Computed values

one Si atom on a free-standing h-BN sheet, one layer thick, with a 21.8° tilt boundary of pentagonal and heptagonal rings containing B–B bonds, the relaxed defect's two sides differ, and one is called the upper | r2SCAN+rVV10 (remark: bonds of the sheet break open; the atom probably desorbs more easily than it passes) | zero-point correction to the barrier to pass through the sheet from where it lands (from above) 0.02 eV